PBEsol gives NbRhIr2 (P4/mmm) a Debye temperature derived from elastic moduli of 472.9 K.
PBEsol predicts that Ag3In2 (#164) has a heat of formation of -0.02 eV atom⁻¹.
LDA predicts that Ca2AuBi (Fm-3m) (-2.25% biaxial strain in the (001) plane) (remark: without LO-TO splitting) has a highest-frequency Γ mode without LO–TO splitting of 195 cm^-1.
PBEsol predicts that LaGa2Ge2 (I4/mmm) has an atomic volume of 20.7 A^3/atom.
LDA gives SrCaS6 (P-4) an atomic volume of 19.6 A^3/atom.
PET-MAD-S 1.6+D3(BJ) (machine-learned potential) gives InGa2Sb3 (I-4m2) (at 1 GPa) an atomic volume of 29.8 A^3/atom.
LDA+SOC gives FePdPt2 (#123) (+1.5% uniaxial deformation along [110]) a DOS within ~0.2 eV of EF of 1.211 states/eV per atom, a largest atomic spin magnetic moment of 3.069 μB and a largest magnitude of the atomic orbital moment μL of 0.088 μB.
revTPSS gives ScAg2Ga2 (#139) an atomic volume of 18.0 A^3/atom.
PET-OMAD-S (machine-learned potential) predicts that ScRuZn2 (#139) (remark: without LO-TO splitting) has a highest-frequency Γ mode without LO–TO splitting of 278 cm^-1.
HISS gives Sr2Pd3 (#71) an atomic volume of 23.7 A^3/atom.
r²SCAN gives SrPb3O4 (Pm) (remark: doubtful: it includes the strain energy of another functional's geometry) an excess enthalpy over a mechanical mixture of Pbcm PbO and Pbcm SrO of 26.34 meV atom⁻¹.
LDA predicts that beta-aluminum titanate (#63) (+1.2% uniaxial deformation along [010]) has a calculated minimum direct band gap of 3.215 eV.